MgPb3O4 (I4mm)
functional: rev-vdW-DF2
atomic volume: 19.5 Å3/atom

SnHgSeTe (Pm), -1.6% biaxial strain in the (100) plane
functional: rVV10
lattice parameter a: 4.418 Å
unit-cell parameter b: 4.261 Å
cell length c: 12.33 Å
crystallographic density D_x: 7.525 g cm⁻³
avg. NN distance r_NN: 2.949 Å
shortest bond length from Te to its first coordination sphere: 3.013 Å

Ta3CN2 (Amm2)
functional: AM05
density of states within about 0.2 eV of the Fermi energy: 0.220 states/eV per atom

demicheleite-(Br) (BiSBr) (Pnma)
functional: r²SCAN+D3(BJ)
effective mass of electrons: 0.43 m0